DFT results

r2SCAN-D4//ωB97X-D3(BJ) run on gas-phase dissociation Et2S2 → CH3CHSSCH2CH3 + H, parent molecule: diethyl disulfide (remark: not checked against measurements) finished: BDE(0 K) = 3.73 eV
RPBE on r2SCAN+rVV10 geometries run on one Mo atom on free-standing graphene with a trivacancy (remark: the same calculation in r2SCAN+rVV10 missed its lab check; may not be converged) finished: relative energy of the permeation transition state (reference: isolated atom) = -6.40 eV, saddle-point energy for permeation through the sheet, relative to an adatom on the pristine sheet = -6.58 eV
r2SCAN+rVV10 run on H/Si(110) (H-capped everywhere but the reacting site), band of the antisymmetric Si-H stretch of SiH3 bonded to Ge (one mode per cell) at the reacting site after the step SiH4(g) → SiH3* + H* (at two bonded surface atoms (bare Ge and bare Ge)), cell covering 1.3 square nanometres (remark: the product may have lower forms) finished: harm. freq. = 2238 cm⁻¹, anharmonic vibrational frequency in the Morse approximation = 2161 cm⁻¹, harmonic wavenumber after deuteration (H → D) = 1615 cm⁻¹
r2SCAN+rVV10 run on Ta(NMe2)5 adsorbed on bare Ir(111), coverage 0.98 × 10¹⁴ cm⁻², molecular state (remark: this method missed its lab check; partly dissociated, with a bond stretched by over 18%) finished: adsorbate binding energy Eb (more negative = stronger binding) = -2.14 eV
rev-vdW-DF2 run on an adlayer of acac on Al/Rh-terminated RhAl(110), 1.77 nm² cell, acac: acetylacetonate finished: work function at an adsorbate density of 2.3 nm⁻² = 3.28 eV, Δq_Bader per adsorbate (mean, negative for electron gain) at 2.3 nm⁻² = -1.06 e, work function at an adsorbate density of 2.8 nm⁻² = 3.01 eV, Δq_Bader per adsorbate (mean, negative for electron gain) at 2.8 nm⁻² = -1.05 e, work function at an adsorbate density of 3.4 nm⁻² = 2.83 eV, Δq_Bader per adsorbate (mean, negative for electron gain) at 3.4 nm⁻² = -1.19 e
PBEsol run on wurtzite AlN doped with 8.33% Sc on the cation sites, (0001)-oriented film at +1% biaxial strain, single Al44Sc4N48 special quasirandom structure, lowest unconstrained polarization-switching path found for 48 formula units (remark: not checked against measurements) finished: polarization reversal barrier = 77.8 meV per formula unit
harmonic transition-state theory on optB88-vdW//rev-vdW-DF2 run on SiH3SiH2* → SiH3* + SiH2* reaction on silicon-terminated PtSi(011) (axes b < a < c) (remark: the same calculation in rev-vdW-DF2 missed its lab check on barriers) finished: log10(k1/s⁻¹), forward step, T = 200 °C = 4.1, log10(k1/s⁻¹), forward step, T = 300 °C = 5.5, log10(k1/s⁻¹), forward step, T = 400 °C = 6.6, log10 of the reverse rate constant in s⁻¹ at 300 °C, per site at unit coverages = 2.7
HSE06 run on C in Fd-3m, vacancy of C next to a vacancy of C, in its lowest form at each charge (remark: the spin is unsure) finished: double acceptor level (-1/-2) above Ev = 3.10 eV, pressure dependence of the (-1/-2) level above EV, d(ET − EV)/dP = 1 meV/GPa, pressure coefficient of the energy separation from the (-1/-2) level up to the CBM = 4 meV/GPa
ωB97M-V//ωB97X-D3(BJ) run on F atom loss from gaseous CHFClBr to form CHClBr (remark: not checked against measurements) finished: BDE(0 K) = 4.64 eV
DD-r2SCAN run on wurtzite gallium nitride, N vacancy, spin-polarized, total moment 1 μB at charge state +2 and 0 μB at charge state +1 (remark: one charge is never the lowest (negative U); such barriers missed their lab check, and real ones can be far lower) finished: electron capture barrier Eb (classical, CCD, initial charge state q = +2) = 1.24 eV, electron capture barrier from Marcus theory (initial charge state +2) = 1.26 eV, classical hole capture barrier at charge +1 from the configuration coordinate diagram = 0.01 eV, Eb (Marcus), hole capture, q = +1 = 0.01 eV
ωB97M(2)//PBE0-D3(BJ) run on gas-phase reaction Ti(NHtBu)4 → Ti(NH2)(NHtBu)3 + Me2C=CH2 (remark: not checked against measurements) finished: one-step enthalpic barrier at 298 K = 269.2 kJ/mol
r2SCAN ΔSCF on r2SCAN+rVV10 geometries run on bare a-InGaZnO4, surface Ga atom (bonded to 3 O, and to C of the adsorbate; 1.0 Å below the adsorbate-free surface's top heavy atom) beside reacted AlEt3 (split into C4H10Al (on O) and C2H5 (on Ga)), surface concentration Γ = 0.86 nm⁻² (remark: its lab check passed, but had no case like this; one small patch, and a learned potential made the glass; other products may be lower) finished: Ga 2p3/2 CLS relative to the substrate component = 0.08 eV, Ga 2p3/2 CLS in the initial-state approximation, relative to the substrate peak = -0.05 eV, final-state relaxation term in BE(Ga 2p3/2) − BE(substrate Ga 2p3/2) = 0.13 eV